Computed values

clean Si(001)-2×1, band of the antisymmetric B-H stretch of BH2 bonded to two Ge (one mode per cell) at the reacting site after the step BH3(g) → BH2* + H* (at the two atoms of one dimer (bare Ge and bare Ge)), 2.4 nm² cell by PBEsol (remark: not checked against measurements; the product may have lower forms) -> per-cell infrared absorption intensity for light polarized normal to the surface 0.0 km/mol
a-SiO2 (4.1 OH/nm²), band of the rock of CH3 bonded to C (the 2nd highest in wavenumber of 3 such; 3 modes per cell) at the reacting site before the step O-H* + O-Hf(NEtMe)3* → (O)2Hf(NEtMe)2* + HNEtMe (earlier: Hf(NEtMe)4 binds at O-H and loses NEtMe as HNEtMe), 1.5 nm² cell by rev-vdW-DF2 (remark: not checked against measurements; one small patch, and a learned potential made the glass) -> per-cell infrared absorption intensity for light polarized normal to the surface 37 km/mol